Crystal & Space group & Method & Formation energy [eV per atom] \\
\hline
FeV(BO3)2 & #149 & r²SCAN+U & -2.34 \\
Li4MnTe3 & P-3m1 & HSE06+D3 & -1.06 \\
Al2SeF4 & #10 & r²SCAN+rVV10 & -3.17 \\
Cr3Si4O12 & #5 & r²SCAN+U+rVV10 & -2.73 \\
AgSiTe2 & #14 & r²SCAN+rVV10 & -0.09 \\
Bi2TeS2 & #62 & r²SCAN+rVV10 & -0.35 \\
Sc4NiZn & #216 & r²SCAN & -0.31 \\
Sc3Ni8Zn5 & #221 & r²SCAN & -0.36 \\
ZnPd2SiO5 & I-42d & r²SCAN & -1.55 \\
LiSc2O3 & Cmmm & r²SCAN & -3.21 \\
LaTi3O6 & #9 & r²SCAN+U & -3.22 \\
LiSrCuO2 & #139 & r²SCAN & -1.77 \\
Ba2NbMoO6 & #221 & r²SCAN & -2.91 \\
Li3Mn2(CO3)3F & Cc & r²SCAN+U & -2.03 \\
CsSb & #14 & r²SCAN+rVV10 & -0.62 \\
Y2Mg4C3Se & #2 & r²SCAN & -0.51 \\
HgMoSe2 & #187 & r²SCAN+rVV10 & -0.55 \\
BaLaO2 & #187 & r²SCAN & -2.85 \\
Zn3In2N4 & R-3m & r²SCAN & -0.02 \\
LaScC2 & P42/mmc & r²SCAN+rVV10 & -0.24 \\
GeSb4S4 & P-3m1 & r²SCAN+rVV10 & -0.15 \\
KNaTc2O6 & #123 & r²SCAN & -1.78 \\
V2SiSe5 & P1 & r²SCAN+rVV10 & -0.78 \\
LaCoN & #131 & r²SCAN & -0.85 \\
Cu2RuO6 & #60 & r²SCAN & -0.67 \\
Sc4TiMn2Ni & R-3m & r²SCAN & -0.17 \\
full-Heusler Fe2TaAl & - & r²SCAN & -0.29 \\
LaCr3As3 & Pnma & r²SCAN+rVV10 & -0.60 \\
Si2O3NH & #144 & r²SCAN+rVV10 & -2.26 \\
NaTmZnWO6 & #4 & r²SCANh & -2.64 \\
InThMo2N5 & #129 & r²SCAN & -0.55 \\
AgGa2As & #143 & r²SCAN+rVV10 & -0.17 \\